DFT results

HSE06 hybrid DFT run on IrNiPtZr (space group Pmmm, No. 47) finished: net magnetic moment μ = 0.21 μB per atom